Within HSE06@PBE, niningerite (magnesium monosulfide) ((001) in-plane biaxial strain of +3%) is found to have a theoretical E_gap of 3.54 eV.
Mo1 Se4 Te4 W3 (space group Pm) (-2.4% strain applied along the [100] axis) was studied in HSE06@PBE, where its theoretical E_gap equals 1.28 eV.
Within DFT-PBE, O8 Si3 Sn1 (space group Fmm2) is found to have a theoretical E_gap of 3.35 eV.
Hf1 N4 Nb2 Zr1 (space group Pmm2) was studied in WC, where its theoretical E_gap equals 0.00 eV.
InAlAsBi (space group Pmm2) was studied in PBEsol+D3, where its theoretical E_gap equals 0.00 eV.
C4 Pd1 Pt1 Rb4 (space group P-3m1) was studied in PBE0@PBE, where its theoretical E_gap equals 3.04 eV.
Within WC, Pb2HgS3 (space group P-3m1) is found to have a theoretical E_gap of 0.16 eV.
Within rVV10, Bi1 Ga1 Ge2 Se5 (space group P3m1) is found to have a theoretical E_gap of 0.16 eV.